Computed values

formula & space group & system & method & remark & enthalpy of formation [eV atom⁻¹] \\
\hline
Bi$_{4}$O$_{12}$Ti$_{3}$ & #139 & started as Fmmm & SevenNet-l3i5 (machine-learned potential) & - & -2.06 \\
Bi$_{2}$SrV & #139 & - & optB88-vdW & doubtful: it includes the strain energy of another functional's geometry & -0.26 \\